Simulation summary

Task: estimate the BEEF-vdW result for the strontium titanium osmium oxide Sr2TiOsO6 [Fm-3m].
Answer: density of states within about 0.4 eV of the Fermi level 0.454 states/eV per atom

Q: What does MS-PBEl give for V_Ca[0] (next to 12 Ca) in Ca3La5 intermetallic [P4/mmm] (32-atom simulation cell)?
A: The density of states within about 0.4 eV of the Fermi level is 1.464 states/eV per atom.

Task: estimate the r²SCAN+SOC result for Y7Rh3 intermetallic [P6_3mc].
Answer: density of states within about 0.4 eV of the Fermi level 1.020 states/eV per atom

Q: What does DFT (PBEsol) give for InZr5N4 [C2/m]?
A: The density of states within about 0.4 eV of the Fermi level is 0.563 states/eV per atom.

Task: estimate the DFT (PBEsol) result for V_Ir[0] (site 3 of 3) in Sc2Ir3Sn2 intermetallic [R3m] (28-atom simulation cell).
Answer: density of states within about 0.4 eV of the Fermi level 0.453 states/eV per atom

Task: estimate the r²SCAN+D3(BJ) result for In4Sb3Se [I-42m].
Answer: density of states within about 0.4 eV of the Fermi level 0.290 states/eV per atom

Task: estimate the DFT (PBEsol) result for Cd_Ti in Cr3Si-type Ti3Pt (16.7% Cd substitution).
Answer: density of states within about 0.4 eV of the Fermi level 1.102 states/eV per atom

Q: What does DFT (PBEsol) give for TaPd6Al intermetallic [P4/mmm]?
A: The density of states within about 0.4 eV of the Fermi level is 0.212 states/eV per atom.